Calculated properties

Task: estimate the r2SCAN meta-GGA result for rhombohedral In$_{7}$Te$_{10}$ (R32) (at a pressure of 6 GPa).
Answer: hole eff. mass (directional harmonic avg.) 1.282 m0

Task: estimate the SCAN result for monoclinic Pd$_{3}$Sn$_{4}$ (C2/m) (remark: doubtful: it includes the strain energy of another functional's geometry).
Answer: heat of formation -0.5 eV atom⁻¹

Task: estimate the HSE06 hybrid DFT result for monoclinic Li$_{4}$YSc$_{3}$Te$_{8}$ (C2/m).
Answer: effective mass of electrons 0.40 m0

Q: What does HSE06 hybrid DFT give for trigonal Mg$_{2}$Zn$_{6}$S$_{5}$Se$_{3}$ (P3m1)?
A: The theoretical minimum direct band gap is 2.700 eV.

Q: What does r2SCAN meta-GGA give for monoclinic ordered PbS$_{0.2}$Se$_{0.8}$ (C2/m) (biaxially strained by +2% in the (001) plane)?
A: The E$_{strained}$ − E$_{unstrained}$ is 6.858 meV atom⁻¹ and the average in-plane stress (tensile positive) is 1.890 GPa.

Task: estimate the DFT-LDA result for tetragonal CClN (I4mm).
Answer: lowest zone-center optical phonon frequency (negative if imaginary) 141.3 cm-1

Q: What does r2SCAN meta-GGA give for tetragonal TlAlPAs (I4$_{1}$md) (at the lattice parameters of InAlPAs)?
A: The reflectivity at 589 nm is 58.08 %, the refractive index at 589 nm is 3.360, the imaginary part of the refractive index at 589 nm is 3.613, the refractive index at 193 nm is 1.315 and the imaginary part of the refractive index at 193 nm is 2.397.

Q: What does HSE06+D3 give for orthorhombic cyanogen (Pbca) (biaxially strained by +1% in the (001) plane)?
A: The longest N bond length in the first coordination shell is 1.153 Å.

Q: What does r2SCAN meta-GGA give for rhombohedral Y$_{6}$WO$_{12}$ (R$\bar{3}$) (remark: doubtful)?
A: The effective mass of electrons is 6.10 m0.

Q: What does WC give for cubic Co$_{2}$AlSi (Fm$\bar{3}$m) (AFM, alternating (111) planes)?
A: The density of states within about 0.4 eV of the Fermi energy is 0.762 states/eV per atom and the largest local spin magnetic moment μ$_{spin}$ is 0.000 Bohr magnetons.

Q: What does DFT (PBEsol) give for rhombohedral VAu (R$\bar{3}$m)?
A: The average volume per atom is 15 Å^3/atom.

Task: estimate the HSE06 hybrid DFT result for orthorhombic UVC$_{2}$ (Pnma).
Answer: theoretical electronic band gap 0.0 eV

Q: What does DFT (PBEsol) give for monoclinic GdY$_{3}$Lu$_{4}$O$_{12}$ (Pm)?
A: The hole eff. mass (directional harmonic avg.) is 0.967 m0 and the largest local spin magnetic moment μ$_{spin}$ is 6.845 Bohr magnetons.

Task: estimate the DD-r2SCANH result for trigonal GaSF (P3m1) (at a pressure of 0.5 GPa).
Answer: theoretical minimum direct band gap 5.702 eV

Task: estimate the r2SCAN meta-GGA result for tetragonal LaMnSiN (P4/nmm) ([001] axis strained by -3.6%, remaining dimensions unchanged).
Answer: density of states within about 0.2 eV of the Fermi energy 0.529 states/eV per atom, spin polarisation in the vicinity of the Fermi level -14.47 % and largest local spin magnetic moment μ$_{spin}$ 2.218 Bohr magnetons

Task: estimate the DFT (PBEsol) result for a two-dimensional (2D) nanosheet of Pt$_{3}$S$_{2}$Te$_{2}$Se$_{2}$ (under an in-plane biaxial strain of -1%).
Answer: conduction band minimum below the vacuum level 4.4 eV

Q: What does SCAN+rVV10 give for tetragonal ScAg$_{5}$As (P4/mmm)?
A: The average volume per atom is 19 Å^3/atom.

Q: What does DFT (PBEsol) give for monoclinic Cd$_{2}$Ge$_{2}$PAs$_{3}$ (C2) (at the lattice parameters of Hg$_{2}$Ge$_{2}$PAs$_{3}$)?
A: The theoretical electronic band gap is 0.0 eV.

Q: What does DFT (PBEsol) give for hexagonal AuPb (P6$_{3}$/mmc) (at the lattice parameters of AuSn)?
A: The theoretical electronic band gap is 0.0 eV.

Q: What does PBEsol0 give for trigonal ScCsMo$_{2}$O$_{8}$ (P$\bar{3}$m1)?
A: The theoretical minimum direct band gap is 6.027 eV.

Task: estimate the DFT-LDA result for tetragonal ScAuAg (P4/mmm).
Answer: average volume per atom 17 Å^3/atom

Q: What does PET-MAD-S 1.6 (machine-learned potential) give for monoclinic SrW$_{2}$O$_{6}$ (C2/m)?
A: The average volume per atom is 14 Å^3/atom.

Task: estimate the PBEsol+DMFT result for orthorhombic Ni$_{2}$Co$_{3}$Ga (Cmmm).
Answer: long-time d-shell moment in the paramagnet (maximum over sites) 0.901 Bohr magnetons, instantaneous d-shell moment (maximum over sites) 1.615 Bohr magnetons and ratio of the quasiparticle effective mass to the band mass 2.379

Q: What does rMGGAC give for trigonal Cr$_{3}$NbHf$_{2}$N$_{6}$ (P3m1) (at a pressure of 5 GPa)?
A: The density of states within about 0.4 eV of the Fermi energy is 0.221 states/eV per atom, the spin polarisation in the vicinity of the Fermi level is -27.31 % and the largest local spin magnetic moment μ$_{spin}$ is 2.605 Bohr magnetons.

Q: What does PET-OMat-S (machine-learned potential) give for hexagonal Hf$_{3}$PdCoPtAl$_{3}$ (P$\bar{6}$)?
A: The heat of formation is -0.8 eV atom⁻¹.

Q: What does DFT (PBEsol) give for cubic Sr$_{2}$ZrHfO$_{6}$ (Fm$\bar{3}$m)?
A: The theoretical electronic band gap is 3.5 eV.

Task: estimate the HSE06 hybrid DFT result for CrTi5MoN7 (R3m) (on the lattice of CrTi5HfN7).
Answer: largest local spin magnetic moment μ$_{spin}$ 2.453 Bohr magnetons

Task: estimate the DFT-LDA result for RbHg2GaTe4 (I222).
Answer: average volume per atom 34 Å^3/atom

Task: estimate the DFT (PBEsol) result for monoclinic YScTl$_{2}$Se$_{4}$ (P2/m).
Answer: effective mass of electrons 0.71 m0

Q: What does r2SCAN meta-GGA give for triclinic Cd$_{3}$GeO$_{4}$ (P1) (at the lattice parameters of Hg$_{3}$GeO$_{4}$) (remark: doubtful: a label or description may not fit the structure that was computed)?
A: The average distance from the Cd site to its first coordination shell is 2.149 Å.

Task: estimate the r2SCAN meta-GGA result for orthorhombic Ta$_{3}$Ru$_{4}$Cu (Pmmm) (uniaxial strain ε = +2% along [001]).
Answer: longest Ta bond length in the first coordination shell 3.222 Å and avg. transverse strain ε$_{T}$ -0.597 %

Q: What does SevenNet-l3i5 (machine-learned potential) give for tetragonal In$_{2}$Sb$_{4}$O$_{8}$BrCl (I4/mmm)?
A: The average volume per atom is 16 Å^3/atom.